Calculated properties

Within r2SCAN+rVV10, the band of the Si-O stretch of OH bonded to Si (the higher in wavenumber of 2 such; one mode per cell) at the reacting site before the step O-H* + MoO2Cl2 → O-MoO2Cl* + HCl on fully OH-covered Si-face 4H-SiC(0001) surface (one OH on each surface Si) (1.0 nm² surface cell) (remark: an idealized termination) is found to have a mean length of the bonds involved in the stretch of 1.654 angstrom and a longitudinal Cartesian force constant between the bonded atoms of 23.5 eV/Å². A Ga atom (bonded to 4 O; 3.89 Å from the defect) at an O vacancy holding one H (charge +1; as H on metal; the missing O was bonded to 2 Ga; nearest metals Ga at 1.8 Å, Ga at 2.4 Å, Zn at 2.7 Å, Ga at 2.9 Å and Zn at 3.0 Å) in amorphous In-Ga-Zn oxide (In:Ga:Zn = 1:4:1) was studied in r²SCAN (remark: not checked against measurements; a learned potential made the glass; without the cell's charged background, about 0.2 eV higher per unit of positive charge; with the core hole its sign may differ), where its initial-state ΔBE(Ga 1s) vs. the Ga mean in the defect-free film equals 0.01 eV and its ΔEB(Ga 1s, initial state) with respect to the same site in the defect-free cell equals 0.04 eV. An O atom (bonded to 2 In and 1 Ga at 1.88 to 2.11 Å) in indium gallium oxide (amorphous, 3 In per 1 Ga) (quenched sample no. 6, free of defects) was studied in LAK on r2SCAN geometries (remark: such values missed their lab check; a learned potential made the glass), where its nuclear quadrupole coupling constant C_Q of ¹⁷O equals 3.92 MHz. The Zn_Al–Va_Al complex in alpha-alumina (charge -2, spin 1, about C1 symmetry, nucleus: O with 3 Al at 1.87 to 1.93 Å, with the most spin) was studied in PBEsol on HSE06 geometries, where its ¹⁷O isotropic hyperfine coupling constant equals -14.0 MHz, its uniaxial hyperfine constant b of the oxygen-17 nucleus (A∥ = a + 2b) equals -43.3 MHz, its ¹⁷O NQCC equals -8.00 MHz and its local spin population from Voronoi analysis equals 0.560 electrons. Within HSE06 + a hydrogenic model with r2SCAN's band mass, Er on Ge's site in Ge4Se3S in P-1 (an ordered alloy, on the 2i site with 1 S + 2 Se neighbours at a mean 2.53 Å) (remark: this method missed its lab check; 4f levels left out) is found to have a (+1/0) CTL above the VBM of 1.45 eV and a (+1/0) CTL below the CBM of 0.01 eV. Within HSE, Hf on N's site in free-standing monolayer h-BN is found to have a preferred charge state when the Fermi level lies at the middle of the band gap of 0.00 e, a stable charge state, max. of 1 e and a stable charge state, min. of -1 e. The N_O–Va_O complex in m-hafnium oxide (on O bonded to 4 Hf at 2.20 Å on average and O bonded to 4 Hf at 2.20 Å on average, magnetization 1 μB per cell at charge 0 and 0 μB per cell at charge -1, not the lowest-energy form at charge 0) was studied in HSE (remark: the host also self-traps holes; such energies were too low in their lab check), where its vertical photoluminescence energy for hole capture at charge -1 equals 3.01 eV and its vertical valence-band-to-defect transition energy, initial charge 0 equals 4.93 eV. Within r²SCAN, the Ga_Mg–N_O complex in MgO (magnesium oxide) (most stable geometry for each charge state) (remark: not checked against measurements) is found to have a (+1/0) CTL above the VBM of 0.90 eV, a d(ET − EV)/dp, +1/0 level of -3 meV/GPa and a pressure derivative of the (+1/0) level depth below the conduction-band minimum of 64 meV/GPa. 1L In2S2Se (α-In2Se3 prototype, bottom→top S-In-S-In-Se) (reaction coordinate s = path length over all atoms, coherent switching at fixed lattice starting with the fourfold metal below and sixfold above, polar form: fourfold metal below) was studied in r2SCAN+rVV10 (remark: not checked against measurements), where its electrostatic potential difference Δφ at reaction coordinate s = 2.72 Å, vacuum above minus below equals 0.46 V, its electrostatic potential difference Δφ at reaction coordinate s = 3.11 Å, vacuum above minus below equals 0.89 V, its electrostatic potential difference Δφ at reaction coordinate s = 3.5 Å, vacuum above minus below equals 1.22 V, its electrostatic potential difference Δφ at reaction coordinate s = 3.76 Å, vacuum above minus below equals 1.40 V, its electrostatic potential difference Δφ at reaction coordinate s = 4.14 Å, vacuum above minus below equals 1.59 V and its electrostatic potential difference Δφ at reaction coordinate s = 4.51 Å, vacuum above minus below equals 1.69 V. The recoil ejection of TiH from the surface of TiN (100) (bare starting surface, added hydrogen coverage 8.4 nm⁻²) (TiH kicked collectively along the outward normal, 4 Ti–N + 1 Ti–H bonds to the surface, Ti depth 2.78 Å below the top atom, cell area 0.71 nm², 0 K) was studied in RPBE on r2SCAN geometries (remark: not checked against measurements), where its unrelaxed removal energy of neutral TiH (all atoms fixed) equals 7.16 eV. A Pt_Sn center in tetragonal rutile tin dioxide (charge +1, spin 1/2, about D2h symmetry, nucleus: Sn with 6 O at 2.06 to 2.07 Å, 5.87 Å from the atom with the most spin, mean of 4 alike) was studied in PBEsol on HSE06 geometries, where its local spin population from Voronoi analysis equals 0.000 electrons. Within r2SCAN+rVV10 on rescaled PBEsol geometries, the close-packed B-type step (triangular microfacet) on the (111) surface of Pt (platinum) in Fm-3m (no reconstruction, monolayer-high, from the (331) vicinal surface with 5.6 Å wide terraces) (remark: this method missed its lab check) is found to have an E_step per period along the step of 406 meV and a step energy per unit length of 145.9 meV/Å. One impact of a neutral 15 eV Ar atom on pristine amorphous InGaZnO4 surface (impacting along the normal, in-plane distances 0.86 Å from O (2.0 Å below the top) and 1.02 Å from Zn (2.0 Å below the top), at 0 K, when the force on the projectile peaks) was studied in r²SCAN (remark: not checked against measurements; one trajectory, not a mean; a learned potential made the glass), where its PE vs. resting slab + distant projectile equals 9.22 eV. the dissociation step *Hf(HF)NF → *HfNF + *HF on the (100) facet of HfN terminated by both Hf and N was studied in RPBE//rev-vdW-DF2 (remark: freeing the products takes more than this barrier; a reactant or product has no intact minimum), where its Ea from the adsorbed reactant equals 0.26 eV. Within HSE, the C_O–W_In complex in bixbyite indium oxide (most stable geometry for each charge state) (remark: not checked against measurements) is found to have a ΔEf (q = +3, EF = E_VBM) at a hydrostatic volume change ΔV/V0 = -1.5% of 68 meV, a ΔEf (q = +3, EF = E_VBM) at a hydrostatic volume change ΔV/V0 = +1.5% of -71 meV, a formation energy shift for q = +3 at EF = EV under -2% in-plane biaxial strain on (001), energetically preferred orientation of 89 meV, a formation energy shift for q = +3 at EF = EV under +2% in-plane biaxial strain on (001), energetically preferred orientation of -117 meV, a ΔE_form (-1% strain, uniaxial stress ∥ [110], q = +3, EF at VBM, most stable orientation) of -15 meV and a ΔE_form (+1% strain, uniaxial stress ∥ [110], q = +3, EF at VBM, most stable orientation) of -49 meV. Within ωB97M-V//ωB97X-D3(BJ), the reactant complex of the gas-phase protolysis Ga(C2H5)(OH)2 + H2O → Ga(OH)3 + C2H6 (singlet) (remark: not checked against measurements) is found to have an enthalpy minus the summed enthalpies of the isolated reactants, all at 298 K of -58.4 kJ mol⁻¹.